P21/c-phase ZrO₂ doped with germanium (3.12% of cations) and containing uncompensated oxygen vacancies (1.56% of oxygen sites), fully relaxed Zr₃₁GeO₆₃ supercell, one special quasi-random structure by DFT (LDA) (remark: not checked against measurements) → tr(ε^S)/3 (static, relative) 19.7, average high-frequency dielectric constant ε∞ 5.36, ε_min^S (static, smallest principal value) 16.5, ε2^S (static, ε1^S ≤ ε2^S ≤ ε3^S, principal values) 20.4, maximum principal value of the clamped static dielectric tensor (constant strain) 22.1
cubic Sc2O3 (Ia-3), Si on Sc's site, on the 24d site with 6 O neighbours at a mean 2.12 Å, with the pure elements as reservoirs by hybrid DFT (HSE06) (remark: a hybrid suits this metal reservoir poorly; not checked against measurements) → defect formation energy at mid-gap 3.22 eV, defect charge state q (EF at midgap) 1 e, defect formation energy ΔHD,q (q = +1, EF = EV) 0.36 eV, defect formation energy ΔHD,q (q = -1, EF = EV) 10.44 eV
C14 Laves phase CsNa2 (P63/mmc), r2SCAN structure by LAK + Boltzmann transport with a constant mean free path (remark: the same calculation in r2SCAN missed its lab check) → ordinary RH (B ∥ a, B → 0, 295 K) -9.06 ×10⁻¹⁰ m³/C, low-field ordinary RH (295 K, H ∥ c) 0.090 ×10⁻¹⁰ m³/C, orientation-averaged normal Hall coefficient at 295 K (low field, negative for n-type conduction) -6.01 ×10⁻¹⁰ m³/C
amorphous mixed oxide of indium, gallium and zinc in the atomic proportions 2:2:1, O atom (bonded to 2 In and 1 Ga at 1.79 to 2.27 Å), melt-quench model no. 4, without defects by LAK on r²SCAN geometries (remark: such values missed their lab check; a learned potential made the glass; the sign means little, as η is near 1) → ¹⁷O quadrupole coupling constant (C_Q) -4.17 MHz
reaction Ni(acac)2* → Ni(acac)* + acac* on Si-terminated NiSi2(111), acac: acetylacetonate by harmonic transition-state theory on r²SCAN+rVV10//rev-vdW-DF2 (remark: the same calculation in rev-vdW-DF2 missed its lab check on barriers; no saddle, and the path may rise further) → base-10 logarithm of the forward reaction rate constant in s⁻¹ at 200 °C 8.4, base-10 logarithm of the forward reaction rate constant in s⁻¹ at 300 °C 8.8, base-10 logarithm of the forward reaction rate constant in s⁻¹ at 400 °C 9.1, lg(k_rev/s⁻¹) at 300 °C, site-normalised, unit coverages -2.3, base-10 logarithm of the reactive sticking coefficient at 300 °C 0.0
clean anatase TiO₂(101) surface, ordered monolayer of the phosphonic acid C8H19O3P (R-PO(OH)2 → RPO3H* + H*, R = octyl, H* on a surface anion), coverage 3.45 molecules nm⁻², 2 per surface cell by BEEF-vdW on rev-vdW-DF2 geometries (remark: this kind of calculation missed its lab check; such changes were mostly too negative) → Φ_coated − Φ_uncoated (step in E_vac at zero band bending) -1.31 eV
surface reaction CNH_ads → CN_ads + H_ads on single-crystal Ir(111) by RPBE//rev-vdW-DF2 (remark: not checked against measurements) → ΔEr (each adsorbed species calculated separately) 0.62 eV
rutile TiO2 with 2 Sc for Ti and 1 W for Ti in 8 formula units, lowest arrangement found, stress-free, space group Imm2, the ideal rutile cell's axes a ≤ b, single domain at 0 K and fixed strain by r²SCAN+rVV10 with PBEsol's Born charges and ε∞ (remark: this method missed its lab check; the cell is polar, so this may be a frozen ferroelectric's response; undoped rutile TiO2 comes out much too soft) → c-axis relative permittivity between −1 and +1 MV/cm 110, Pc(Ec = 1 MV/cm) − Pc(0) for a field along c 9.63 μC cm⁻², energy stored per unit volume in a 1 MV/cm field parallel to c 4.71 J/cm³
free-standing Hf₀.₅Zr₀.₅O₂ slab (parent phase: monoclinic P21/c, orientation: (010), cation layers: 6), Hf/Zr in alternate layers, double-sided adsorption, 1 HCl per side, cell area 27 Å² by HSE06 on r²SCAN+rVV10 geometries (remark: not checked against measurements; sensitive to the arrangement of H; the k-mesh can miss a band edge) → ionisation energy on the higher-vacuum-level side 8.65 eV, ionization energy of the surface with the lower vacuum level 8.61 eV, higher-vacuum-level-side electron affinity 3.62 eV, χ (surface with lower E_vac) 3.57 eV, theoretical band gap (counting any surface states) 5.04 eV
Cl/Ti(0001) (single adatom) by transition-state theory on PBEsol (remark: the same calculation in r2SCAN+rVV10 missed its lab check on barriers; the program warned about an electronic state; only a scale, as the barrier is under 3 kT) → single-path hopping rate in the most favourable direction at 250 °C 2.7e+11 s⁻¹, single-path hopping rate in the most favourable direction at 400 °C 4.7e+11 s⁻¹
breaking of the Si-Ge bond in a cluster model of SiGe, SiH(GeH₃)F-GeH₃, on reaction with F⁻ in the aqueous phase, extra explicit waters: 3, etchant: 1 M, mechanism: associative by ωB97M-V/SMD//B3LYP-D4 (remark: this method missed its lab check; ωB97M-V's barriers for Ge and SiGe are far above those from measured etch rates) → ΔG‡ component at 25 °C from the electronic energy in vacuum -91.5 kJ/mol, continuum solvation contribution to the Gibbs energy of activation at 25 °C 69.2 kJ/mol, zero-point correction to the Gibbs free energy barrier at 25 °C 3.9 kJ/mol, thermal enthalpy correction to ΔG‡ (excluding ZPE) at 25 °C 0.7 kJ/mol, entropic contribution (−TΔS‡) to the Gibbs free energy of activation at 25 °C 54.4 kJ/mol
gas-phase insertion pathway from SiH₂I₂ + SiCl₂ to SiH₂ISiCl₂I by ωB97X-D3(BJ) → Hirshfeld charge on the less positive Si at the reaction site in the product 0.19 e, Hirshfeld charge on the more positive Si at the reaction site in the product 0.20 e
dissociative ionization of gaseous PtOCl₂ into PtCl₂ + O⁺ + 2 e⁻ by electron impact by B2GP-PLYP-D3(BJ)//ωB97X-D3(BJ) (remark: not checked against measurements; a ground state's spin is unsure) → 0 K thermochemical limit for the reaction 16.23 eV
gaseous ZrH3, name: zirconium trihydride by ωB97M-V//ωB97X-D3(BJ) → Zr 4d weight in the hole orbital created by vertical ionization 70 %, Zr 5s weight in the hole orbital created by vertical ionization 24 %, residual weight of the vertically ionized orbital after projecting out the occupied free-atom shells 5 %, RMS radius of the vertically ionized orbital 1.5 Å
β-Si3N4(0001) with 6.0 NH2 and 6.0 NH per nm², band of the C-H stretch of CH2 bonded to C and N (the lower in wavenumber of 2 such; 4 modes per cell) at the reacting site after the step N-H* + Hf(NEtMe)4 → N-Hf(NEtMe)3* + HNEtMe, 1.5 nm² cell by rev-vdW-DF2 (remark: not checked against measurements; the product may have lower forms) → infrared intensity per cell for polarization perpendicular to the surface 28 km/mol
Co₂HfSi₂ (I4/mmm, tetragonal), monocrystalline, zero surface specularity, mean over crystallographic orientations by PBEsol + a Boltzmann size-effect model (remark: not checked against measurements; its bulk resistivity comes from a calculation that missed its lab check) → electrical resistivity as a 5 nm thin film at 295 K 28.4 μΩ·cm, electrical resistivity as a 10 nm thin film at 295 K 21.7 μΩ·cm, electrical resistivity as a 20 nm thin film at 295 K 18.1 μΩ·cm, electrical resistivity as a 50 nm thin film at 295 K 15.9 μΩ·cm
Sc/Ta co-substituted Hf₀.₅Zr₀.₅O₂ (monoclinic, P21/c) with cation fractions of 12.5% and 12.5%, respectively, fully relaxed Hf₁₂Zr₁₂Sc₄Ta₄O₆₄ supercell, one special quasi-random structure by DFT-PBEsol (remark: not checked against measurements) → average high-frequency dielectric constant ε∞ 5.23
Rh2Si (Pnma) by PBEsol + Boltzmann transport (remark: the same calculation in r2SCAN missed its lab check; the mean free path is too short for Boltzmann transport to be reliable) → phonon-limited electrical resistivity along a at 295 K 43.7 μΩ·cm, ρph along the b axis at 295 K 55.1 μΩ·cm, phonon-limited electrical resistivity along c at 295 K 39.0 μΩ·cm, average electrical resistivity over crystal directions at 295 K, phonon scattering only 45.0 μΩ·cm
Cu self-diffusion along the Σ17 (410)[001] symmetric tilt grain boundary in fcc Cu by RPBE (remark: the same calculation in r2SCAN missed its lab check) → diffusion activation energy along [001], including any defect formation 0.37 eV, diffusion activation energy along [14̄0], including any defect formation 0.93 eV
trifluoroacetylacetone (enol) adsorbed on bare Rh(111), molecular adsorption, coverage 1.01 nm⁻² by r²SCAN+rVV10 (remark: this method missed its lab check) → E_ads (negative for stable adsorption) -2.27 eV
Si₀.₅Ge₀.₅(100)-(2×1):H (1 H per dimer atom), reaction BuSH → SBu* + H* (by S-H scission, opening one of the surface's Si-Ge bonds; BuSH = butanethiol), at a gas pressure of 10 Pa, in a 1.22 nm² simulation cell by transition-state theory on optB88-vdW//r²SCAN+rVV10 (remark: r2SCAN+rVV10 missed its lab check on sticking probabilities; a higher saddle may lie on the way; one random arrangement of the alloy; the product can fall back, so it assumes a further step that takes 1 s; the saddle covers only part of the step) → log10 of the site-normalised net rate (s⁻¹) at 150 °C, parallel reactions not considered -8.0, log10 of the site-normalised net rate (s⁻¹) at 250 °C, parallel reactions not considered -6.8, log10 of the site-normalised net rate (s⁻¹) at 350 °C, parallel reactions not considered -7.3, log10 of the site-normalised net rate (s⁻¹) at 450 °C, parallel reactions not considered -8.1
gaseous SiFCl2Br⁺, doublet, cation of: bromodichlorofluorosilane by ωB97X-D3(BJ) → bond angle ∠(Br–Si–F) 108 °, angle between two Si–Cl bonds 118 °, smallest Cl–Si–F bond angle 113 °, largest Cl–Si–F bond angle 116 °
*CH₃CH₂CH₂ → *CH₃CH₂CH + *H on Al₃Ti(110) (Al-terminated) by rev-vdW-DF2 → carbon-hydrogen distance in the activated complex (bond being broken) 1.70 Å, magnitude of the TS imaginary frequency with the slab atoms held fixed 791 cm⁻¹, q_ads(TS), net Bader charge -1.71 e, ΔZPE‡ (forward) -0.19 eV
gaseous Ru(EtCp)Me(CO)⁺, cation of: carbonyl(ethylcyclopentadienyl)(methyl)ruthenium by ωB97M-V//ωB97X-D3(BJ) → spin multiplicity of the ground state 2